DFT-LDA run on vacancy-compensated Mg-doped Pca2₁ ZrO2, Mg on 3.12% of cation sites and vacancies on 1.56% of O sites, (001)-oriented film, ε = -2% (biaxial), one Zr31MgO63 special quasirandom structure, monodomain, x1 along the long cell axis, x3 along P referenced to fluorite (remark: not checked against measurements) finished: 31 component of the piezoelectric stress tensor e = -0.11 C m⁻², 32 component of the piezoelectric stress tensor e = -1.87 C m⁻², 15 component of the piezoelectric stress tensor e = 0.05 C m⁻², 24 component of the piezoelectric stress tensor e = 0.96 C m⁻²